[rev-vdW-DF2] SiH2I adsorbed on the Si-terminated HfSi(210) surface (b < c < a) (remark: some starts fell apart, so it may be short-lived): shortest Si–Hf bond length between adsorbate and surface = 2.62 Å, shortest silicon-silicon bond from adsorbate to surface = 2.84 Å, shortest H–Hf bond length between adsorbate and surface = 2.10 Å, shortest I–Hf bond length between adsorbate and surface = 2.98 Å, longest Si–H bond in the adsorbed species = 1.61 Å, d_Si–I of the adsorbed species = 2.81 Å